Computed values

Task: estimate the transition-state theory on optB88-vdW//r²SCAN+rVV10 result for the reaction [C4H10N]* + MoO2Cl2 → Cl* + [C4H10N]MoO2Cl* at a full inhibitor layer of butylamine (bound by BuNH2 → C4H10N* + ½ H2; 5.6 per nm²), less one molecule per cell, on bare TiN(100) (1.78 nm² cell, gas at 10 Pa) (remark: not checked against measurements; from a constrained structure, not a true saddle; in the adsorbed product the ligand only bridges to the surface; no saddle was found; the product can fall back, so it assumes a further step that takes 1 s; the separated products may be too high; with estimated vibrations).
Answer: log10(net TOF / s⁻¹) at 250 °C, without competing reactions -1.3, log10(net TOF / s⁻¹) at 400 °C, without competing reactions -1.0 and log10(net TOF / s⁻¹) at 550 °C, without competing reactions -0.9

Q: What does transition-state theory on HSE06-D3(BJ)//r²SCAN+rVV10 give for 1-octanethiol adsorbed on amorphous HfO2 with 6.7 OH per nm² (2.39 nm² cell) (remark: not checked against measurements; one patch of a glass that a learned potential made)?
A: The molecular desorption activation energy from the local Arrhenius slope at 250 °C is 1.66 eV, the common logarithm of k_des in s⁻¹ for the molecularly adsorbed species leaving intact at 150 °C is -0.3, the common logarithm of k_des in s⁻¹ for the molecularly adsorbed species leaving intact at 250 °C is 3.5, the common logarithm of k_des in s⁻¹ for the molecularly adsorbed species leaving intact at 350 °C is 6.1 and the common logarithm of k_des in s⁻¹ for the molecularly adsorbed species leaving intact at 450 °C is 7.9.

Task: estimate the rev-vdW-DF2//r²SCAN+rVV10 result for H2 adsorbed on a full inhibitor layer of (diethylamino)trimethylsilane (bound by SiMe3(NEt2) → SiC7H18N* + ½ H2; 1.9 per nm²) on clean (0001) facet of Ru (1.57 nm² of surface per supercell) (remark: r2SCAN+rVV10 missed its lab check on layers' densities and losses; includes a rearrangement of the surface; the adsorbed molecule has a nearly broken bond).
Answer: adsorption energy for molecular (undissociated) adsorption, negative if favourable -0.01 eV

Q: What does transition-state theory on ωB97M-V//r²SCAN+rVV10 give for the reaction O-H* + HfCl4 → O-HfCl3* + HCl at a full inhibitor layer of (dimethylamino)trimethylsilane (bound by SiMe3(NMe2) + H* → SiC3H9* + C2H7N; 2.5 per nm²), less one molecule per cell, on SiO₂(101) (α-cristobalite, 4.9 single SiOH/nm²) (1.63 nm² supercell, gas pressure 10 Pa) (remark: not checked against measurements; from a constrained structure, not a true saddle; with estimated vibrations)?
A: The Arrhenius E_a of the reaction from the adsorbed state at 250 °C is 0.60 eV, the log k (base 10, k in s⁻¹) for the surface reaction from the adsorbed state at 250 °C is 7.3 and the log10 of the reaction probability at 250 °C is 0.0.

Q: What does rev-vdW-DF2//r²SCAN+rVV10 give for SiH2I2 adsorbed on a full inhibitor layer of aniline (bound by aniline → C6H6N* + ½ H2; 2.7 per nm²), less one molecule per cell, on clean (110) facet of W (1.48 nm² of surface per supercell) (remark: not checked against measurements)?
A: The adsorption energy for molecular (undissociated) adsorption, negative if favourable is -3.53 eV.